First-principles data

Q: What does PET-OMat-S (machine-learned potential) give for CsCd4Bi3 [P4/mmm] (remark: without LO-TO splitting)?
A: The highest phonon wavenumber at q = 0 (without LO–TO splitting) is 110 1/cm.

Task: estimate the WC result for Pb6SnSTe6 [R3m] (remark: doubtful: it includes the strain energy of another functional's geometry).
Answer: heat of formation -0.42 eV atom⁻¹

Q: What does PET-MAD-S 1.6 (machine-learned potential) give for YAu2GaAl [P4/nmm] (ε_biax = -1.6% in the (001) plane)?
A: The energy difference ΔE with respect to the unstrained lattice is 3.424 meV/atom and the average of the two in-plane principal stresses (tension taken as positive) is -1.778 GPa.

Q: What does HSE06 hybrid DFT give for Fr3CuAg2Sb2 [C2/m]?
A: The volume is 39.3 Å3/atom.

Task: estimate the r2SCAN0 result for K3AlF6 [I4/mmm].
Answer: calculated E_g 8.86 eV

Task: estimate the DFT (PBEsol) result for CdRhF6 [R-3].
Answer: calculated E_g 0.00 eV

Q: What does WC give for YAlCu2O2Se2 [P4mm] (lattice parameters set to YScCu2O2Se2 values)?
A: The mean density of states in a window of roughly ±0.2 eV centred on E_F is 0.077 states/eV per atom.

Q: What does HSE06 hybrid DFT give for 4H-zinc monosulfide (uniaxial strain ε = -1% along [1-100])?
A: The length of lattice vector a is 3.813 Å, the c is 12.59 Å, the theoretical density is 4.053 g/cm^3, the mean nearest-neighbour distance is 2.344 Å, the shortest bond length from Zn to its first coordination sphere is 2.343 Å and the longest Zn bond length in the first coordination shell is 2.355 Å.
Experiment gives unstrained ZnS (4H, P63mc) a = 3.81, c = 12.45 Å. Experiment gives unstrained ZnS (phase not stated) a density of 4.09 g/cm³ (298 K, CVD).

Task: estimate the BEEF-vdW result for ZnV2Se4 [C2/m] (ε_biax = +1.5% in the (001) plane).
Answer: mean density of states in a window of roughly ±0.2 eV centred on E_F 0.497 states/eV per atom

Q: What does r2SCAN meta-GGA give for CaRh3Ga2 [P6/mmm]?
A: The mean density of states in a window of roughly ±0.2 eV centred on E_F is 0.483 states/eV per atom.

Task: estimate the BEEF-vdW result for Fe6IrPtAl8 [I4/mmm] (remark: doubtful).
Answer: magnetic moment 0.17 Bohr magnetons per atom

Q: What does r2SCAN meta-GGA give for CaZnSi [P-6m2]?
A: The Debye temperature from elastic wave velocities is 417.2 K.

Task: estimate the SevenNet-0 (machine-learned potential) result for Mg3MoN4 [Pmn21] (ε_biax = +0.75% in the (010) plane).
Answer: volume 13.2 Å3/atom

Q: What does r2SCAN meta-GGA give for SrCu2GeS4 [I-42m]?
A: The heat of formation is -0.91 eV atom⁻¹.

Task: estimate the SOGGA result for MnPt3O6 [Cmmm] (remark: not the ground state).
Answer: volume 11.2 Å3/atom

Q: What does HSE06 hybrid DFT give for TiTaWCo [F-43m]?
A: The lowest optical phonon frequency at Γ (imaginary shown as negative) is 179.8 1/cm.

Task: estimate the r2SCAN meta-GGA result for W2CoIr [Pmma] ((010)-plane biaxial strain: -2.25%, cell clamped out of plane).
Answer: mean density of states in a window of roughly ±0.4 eV centred on E_F 0.698 states/eV per atom, energy difference ΔE with respect to the unstrained lattice 36.89 meV/atom and average of the two in-plane principal stresses (tension taken as positive) -19.54 GPa

Task: estimate the DFT (PBEsol) result for Pd4AuCuSn2 [Pmmm] ((001)-plane biaxial strain: -4.5%, cell clamped out of plane).
Answer: mean density of states in a window of roughly ±0.2 eV centred on E_F 0.518 states/eV per atom, energy difference ΔE with respect to the unstrained lattice 83.25 meV/atom and average of the two in-plane principal stresses (tension taken as positive) -21.38 GPa

Q: What does r2SCAN meta-GGA give for Ga2InNAs2 [P3m1]?
A: The mean density of states in a window of roughly ±0.4 eV centred on E_F is 0.119 states/eV per atom.

Task: estimate the r2SCAN meta-GGA result for Cd3Zn4Te7 [Cm].
Answer: bulk modulus B 45 GPa

Task: estimate the PET-OMat-S (machine-learned potential) result for Ga5InN6 [Pmm2].
Answer: heat of formation -0.40 eV atom⁻¹

Q: What does DFT (PBEsol) give for CsScS2 [R-3m]?
A: The volume is 24.9 Å3/atom.

Q: What does SevenNet-0 (machine-learned potential) give for CuGeF6 [P-3]?
A: The bulk modulus B is 20 GPa.

Q: What does DFT (PBEsol) give for NaLu2NbO6 [R3] (R3-ordered, unlike-pair fraction 12%)?
A: The volume is 13.5 Å3/atom.